{"formula": "a Si vacancy near the interface of HfSiO4 on Si(001)", "case": "0.4 Å into the Si from interface 1, the upper (001) face of Si against HfSiO4, at a site bonded to 2 O + 2 Si", "xc": "TASK", "remark": "one site in one model; shallow levels aren't counted; includes a wider rearrangement of the stack", "stable charge with the Fermi level at the VBM of Si [e]": 0.00, "stable charge with the Fermi level at the CBM of Si [e]": -2}